[DFT-r2SCAN] 3C-SiC (F-43m), (331) surface (remark: may be polar): surface energy γ = 3.73 J m⁻² [lab value: SiC (phase not stated): mean surface energy = 2.8 J/m² (ceramic)]
[DFT-r2SCAN] RbIrS2 (10-17) surface (#166): surface energy γ = 0.57 J m⁻²
[r2SCAN+rVV10] ordered LiTe0.5S1.5 (011) surface (#14): surface energy γ = 0.33 J m⁻²
[DFT-r2SCAN] Th2Al3Si (110) surface (#25): surface energy γ = 1.21 J m⁻²